HSE06-D3(BJ)//r2SCAN+rVV10 run on a-InGaZnO4 slab with 6.9 surface OH per nm², reaction O-[C3H9Si]* + HfCl4 → O-HfCl3* + [C3H9Si]Cl at a full inhibitor layer of (dimethylamino)trimethylsilane (bound by SiMe3(NMe2) + H* → SiC3H9* + C2H7N; 3.4 per nm²), less one molecule per cell,, A = 1.16 nm² per cell (remark: not checked against measurements; includes a rearrangement of the surface; one patch of a glass that a learned potential made; the slab has a lower form) finished: reaction energy between isolated reactants and isolated products = -0.72 eV
transition-state theory on rev-vdW-DF2//r2SCAN+rVV10 run on a-SiO2 slab with 4.1 surface OH per nm², reaction O-H* + Hf(NMe2)4 → O-Hf(NMe2)3* + HNMe2 (Hf(NMe2)4 = tetrakis(dimethylamido)hafnium) at a full inhibitor layer of 2,2,6,6-tetramethyl-3,5-heptanedione (enol) (bound by Hthd + OH* → C11H19O2* + H2O; 1.4 per nm²), less one molecule per cell,, A = 1.45 nm², P = 10 Pa (remark: not checked against measurements; from a constrained structure, not a true saddle; one patch of a glass that a learned potential made; the slab has a lower form; with estimated vibrations) finished: activation energy for reaction out of the adsorbed state from the Arrhenius equation at 250 °C = 0.10 eV, base-10 logarithm of the unimolecular rate constant from the adsorbed state in s⁻¹ at 250 °C = 12.1, log10 of the reactive sticking probability at 250 °C = -2.1